Computed values

Ir(111) surface with a 1/4 ML (2×2) oxygen overlayer in fcc hollow sites, surface Ir atom (bonded to H and 9 Ir, and to C of the adsorbate; 1.1 Å below the adsorbate-free surface's top heavy atom) beside reacted Ta(NMe2)5 (split into C10H28N5Ta (on Ir and O) and 2 × H (on Ir)), surface concentration Γ = 0.98 nm⁻² by r2SCAN on r2SCAN+rVV10 geometries (remark: other products may be lower) => ground-state Bader charge of Ir 0.07 e, final-state partial charge on Ir from Bader analysis, including the charge of the core hole -0.08 e